DFT results

With r2SCAN meta-GGA, we obtain for LaRhPtIn in P-3m1 a real part of the dielectric function at 633 nm of -1.4 and an imaginary dielectric function ε2(633 nm) of 16.